LDA run on cubic La2O3 (Ia-3) finished: E_f = -3.7 eV/atom; vs measured: La2O3 (A-type, P-3m1): formation enthalpy -3.7181 eV/atom (298 K)
r²SCAN+D3 run on rhombohedral neodymium aluminate finished: E_f = -3.6 eV/atom; vs measured: formation enthalpy -3.7189 eV/atom (perovskite, 298 K)